Simulation summary

* zinc-blende CdTe (space group F-43m): r2SCAN+rVV10 (remark: doubtful: it includes the strain energy of another functional's geometry) E_f -0.5 eV atom⁻¹; vs experimental value: formation enthalpy = -24 kcal/mol (300 K)